First-principles data

optB86b-vdW predicts that BiSbNb₂Cl₁₆ (C2) (remark: doubtful: it includes the strain energy of another functional's geometry) has a ΔE_mix vs. P2 BiNbCl₈ and P2 SbNbCl₈ of 0.042 meV/atom.